DFT results

formula, space group, functional, mean bond length at the Te site for 3-fold coordination [Å]
monoclinic BiS4Sb3Te2, Cm, r²SCAN+D3(BJ), 2.943
triclinic AcAlLi2SSe2Te, P1, r²SCAN, 2.722
WMo2STe5, Cm, r²SCAN+rVV10, 2.718
triclinic AlGaHgS2SeTe, P1, r²SCAN, 2.665
Hf3STe3Se2, P1, r²SCAN+D3(BJ), 2.885
monoclinic Cs2KLa3Te6, C2/m, r²SCAN, 3.263